[r2SCAN+rVV10] CrO2(100)/Ti5Si3(10-10): ideal work of separation = 5.32 J/m2, minimum distance across the interface d_min = 1.97 angstrom, Φ(CrO2) − Φ(Ti5Si3) = 2.66 eV
[r2SCAN+rVV10 with HSE06 band edges] Xe(110) on top of GaSb(110): valence band offset ΔE_v (positive if lower in GaSb) = -3.76 eV, conduction band offset ΔE_c (positive if lower in GaSb) = 2.60 eV
[r2SCAN+rVV10 with HSE06 band edges] BaO(100) on top of LaTaO4(100): valence band offset ΔE_v (positive if lower in LaTaO4) = 1.59 eV, conduction band offset ΔE_c (positive if lower in LaTaO4) = -0.182 eV
[r2SCAN+rVV10] FeCo(110)/CaF2(110): minimum distance across the interface d_min = 2.28 angstrom, interface dipole barrier = 2.54 eV
[r2SCAN+rVV10 with HSE06 band edges] R-3 SbI3(0001) on Fd-3m C(111): valence band offset ΔE_v (positive if lower in C) = 0.597 eV, conduction band offset ΔE_c (positive if lower in C) = -2.52 eV
[a dielectric-dependent hybrid with spin–orbit coupling] KTaO3/Ba0.5Ca0.5TiO3 on SrTiO3(001) (remark: this method failed a lab check: barrier for electrons): conduction band offset ΔE_c (positive if lower in KTaO3) = -0.0281 eV
[r2SCAN+rVV10 with HSE06 band edges] In(101) on ThO2(111) (remark: this method failed a lab check: a barrier's change between two metals on one substrate): n-type SBH = 2.39 eV, p-type SBH = 3.64 eV
[r2SCAN+rVV10 with HSE06 band edges] Fm-3m Xe(110) on Fd-3m ZnGa2O4(110): valence band offset ΔE_v (positive if lower in ZnGa2O4) = -0.0465 eV, conduction band offset ΔE_c (positive if lower in ZnGa2O4) = 2.50 eV
[r2SCAN+rVV10 with HSE06 band edges] C2/c Ta2O5(100) on I4/mmm Sr4P2O(101): valence band offset ΔE_v (positive if lower in Sr4P2O) = -3.89 eV, conduction band offset ΔE_c (positive if lower in Sr4P2O) = -1.11 eV
[r2SCAN+rVV10] Fm-3m PbF2(111) on Fm-3m Rb2PtCl6(111): ideal work of separation = 0.342 J/m2, minimum distance across the interface d_min = 2.66 angstrom, interface dipole barrier = 0.427 eV
[r2SCAN+rVV10 with HSE06 band edges] CdBr2(0001) [4H polytype] on top of GaAs(111)A, coincidence cell 2: valence band offset ΔE_v (positive if lower in GaAs) = -3.59 eV, conduction band offset ΔE_c (positive if lower in GaAs) = -1.01 eV
[r2SCAN meta-GGA] AlWO4 (C2/m, no. 12): bulk modulus K = 266 GPa
[r2SCAN+rVV10 with HSE06 band edges] KCl(100) on top of KN3(001): valence band offset ΔE_v (positive if lower in KN3) = -0.717 eV, conduction band offset ΔE_c (positive if lower in KN3) = 0.357 eV
[r2SCAN+rVV10] Fm-3m Au(111) on P63/mmc MoSe2(0001): minimum distance across the interface d_min = 2.84 angstrom, interface dipole barrier = 0.719 eV
[r2SCAN+rVV10] R-3m Sr3V2O8(0001) on Cm ScAl3N4(010) [wurtzite (11-20)]: ideal work of separation = 1.11 J/m2, minimum distance across the interface d_min = 1.90 angstrom, interface dipole barrier = -2.59 eV
[HSE06 with spin–orbit coupling] Si0.8125Ge0.1875/Si0.375Ge0.625 on Si0.75Ge0.25(001): conduction band offset ΔE_c (positive if lower in Si0.8125Ge0.1875) = 0.240 eV, valence band offset ΔE_v (positive if lower in Si0.375Ge0.625) = -0.433 eV, calculated E_g(Si0.8125Ge0.1875) = 1.01 eV, calculated E_g(Si0.375Ge0.625) = 0.814 eV
[r2SCAN+rVV10] I4/mmm In(101) on Immm RbO(011) (remark: this method failed a lab check: work of separation): ideal work of separation = 0.326 J/m2
[r2SCAN+rVV10 with HSE06 band edges] P63/mmc BN(0001) on P42/mnm TiO2(110): valence band offset ΔE_v (positive if lower in TiO2) = 1.67 eV, conduction band offset ΔE_c (positive if lower in TiO2) = 3.81 eV
[r2SCAN+rVV10 with HSE06 band edges] CaO2(001) on top of tetragonal ZrO2(001): valence band offset ΔE_v (positive if lower in ZrO2) = 1.28 eV, conduction band offset ΔE_c (positive if lower in ZrO2) = 0.698 eV
[r2SCAN+rVV10 with HSE06 band edges] TmMg(100) on AlGaN2(100) [wurtzite (11-20)] (remark: this method failed a lab check: a barrier's change between two metals on one substrate; 4f levels left out): n-type SBH = 2.11 eV, p-type SBH = 2.28 eV
[r2SCAN+rVV10] Ti5CuSn3 (P63/mcm, no. 193): crystal density = 6.89 g/cc, decomposition energy (negative if stable) = -16 meV atom⁻¹, atomization energy per atom = 4.76 eV/atom, N(E_F) = 0.64 per eV per atom
[r2SCAN+rVV10] P63/mmc Ti(0001) on Fm-3m RbCl(100) (remark: this method failed a lab check: work of separation): ideal work of separation = 0.505 J/m2
[r2SCAN+rVV10] V(110) on AlF3(11−20) (rhombohedral trifluoride structure): vertical distance across the interface = 1.56 angstrom
[r2SCAN meta-GGA] LiHf3Re2 (P-3m1, no. 164): total magnetic moment per atom = 0.00 Bohr magnetons per atom